Simulation summary

Within r²SCAN+rVV10, tricarbonyl(trimethylenemethane)ruthenium adsorbed on a full inhibitor layer of 1,3-diisopropylimidazol-2-ylidene (bound by IiPr → C9H15N2* + ½ H2; 1.7 per nm²), less one molecule per cell, on bare TiN(100) (1.78 nm² cell) is found to have a shortest adsorbate–surface O–Ti distance (O of the adsorbate, Ti of the surface) of 2.23 angstrom, a shortest adsorbate–surface C–Ti distance (C of the adsorbate, Ti of the surface) of 2.11 angstrom, a vertical distance of the precursor's Ru above the undisturbed layer's highest heavy atom of -1.1 angstrom and a net Bader charge on the adsorbed molecule of -1.19 e.